* InPd2 [Pnma]: r²SCAN + Boltzmann transport (remark: this method missed its lab check) phonon-limited resistivity at 673 K (along a) 52.0 μΩ cm, phonon-limited resistivity at 673 K (along b) 22.5 μΩ cm, phonon-limited resistivity at 673 K (along c) 16.6 μΩ cm, phonon-limited resistivity at 673 K (averaged over directions) 24.2 μΩ cm